[r2SCAN] tetragonal Y5ScMg4 in P4/mmm, No. 123, (101) face, YMg-terminated, with YMg and YSc beneath: vertical relaxation of surface yttrium (negative towards the centre of the slab) = -0.15 Å, vertical relaxation of surface magnesium (negative towards the centre of the slab) = -0.11 Å
[HSE06] beta-Ga2O3 in C2/m, Ge on Ga's site next to interstitial H: metastable trap level E_t − E_v (+1/0) = 3.02 eV, metastable trap depth E_c − E_t (+1/0) = 1.16 eV
[r2SCAN+rVV10 with HSE06 band edges] CdZn3Se4 in Amm2, Zn vacancy, site 2a at 0 0 0.5 (remark: further charges may be stable): trap level E_t − E_v (-1/-2) = 0.76 eV, trap depth E_c − E_t (-1/-2) = 1.27 eV
[r2SCAN] breathing pyrochlore CuInCr4S8, (110) face, S-terminated, with CrS and CuInCr2S4 beneath, from the bulk band edges: ionisation energy = 5.9 eV
[r2SCAN+rVV10 with HSE06 band edges] Ag2Ga2TeSe3 in C2, F on Te's site, in the growth that favours it most: defect formation energy at the valence band maximum (q = +1) = 0.93 eV, defect formation energy at the valence band maximum (q = 0) = 2.25 eV, defect formation energy at the valence band maximum (q = -1) = 2.79 eV
[HSE06] BaSb2Se4 in P21/c, Se on Sb's site, site 4e at 0.01 0.51 0.36: trap level E_t − E_v (+1/-1) = 0.71 eV, trap depth E_c − E_t (+1/-1) = 0.93 eV
[r2SCAN with HSE06 band edges] monoclinic Rb2SbB3O8 in P21/c, No. 14, missing O atom (v_O), Wyckoff position 4e (0.05, 0.65, 0.71), at the chemical potential limit most favorable to the defect (remark: further charges may be stable): defect formation energy at the valence band maximum (q = +2) = -3.49 eV, defect formation energy at the valence band maximum (q = +1) = -1.30 eV, defect formation energy at the valence band maximum (q = 0) = 1.10 eV
[r2SCAN+rVV10] triclinic UTe4Br5 in P-1, No. 2, (001) face, Br-terminated, with Te beneath: local magnetic moment of the topmost U atoms = 1.95 μ_B
[r2SCAN] orthorhombic CaMgAu in Pnma, No. 62, (001) face, Ca-terminated, with Au beneath: direction-averaged surface stress (tensile positive) = 0.1 N/m
[r2SCAN with HSE06 band edges] ZnAl2S4 in Fd-3m, S vacancy (remark: further charges may be stable): emission FWHM at 300 K for hole capture in charge state 0 = 0.62 eV
[r2SCAN] Gd2Si0.125Ge0.875O5 in P21/c, random alloy: average magnitude of the local Gd spin moment (atomic spheres) = 6.86 μ_B
[r2SCAN] cubic Ti7TaN8 in Fm-3m, No. 225, dilute-limit Pt incorporation (remark: it replaces N): ΔH_sol at saturation = 4.97 eV, solute relaxation volume = 15.1 Å³ per solute atom
[r2SCAN] tetragonal BaMg2InSn in P4/nmm, No. 129, (001) face, Mg-terminated, with 2 In beneath: WF = 3.1 eV
[r2SCAN] hexagonal YMg2Cu9 in P63/mmc, No. 194, dilute-limit Sn incorporation (remark: it replaces Mg; with a chemical potential of -0.43 eV for the replaced atom): solution energy referenced to the solute's elemental chemical potential = -0.32 eV
[r2SCAN] fluorite CaF2, defect pair of O replacing F and a native F interstitial (O_F–F_i) (remark: O_F–F_i(-2) is lower with its parts further apart): E_bind (isolated defects minus complex) for O_F[-1] + F_i[-1] ⇌ (O_F–F_i)[-2] = -0.45 eV
[r2SCAN+rVV10] Sn0.619W0.381S2 in P-3m1, random alloy: average magnitude of the local W spin moment (atomic spheres) = 0.26 μ_B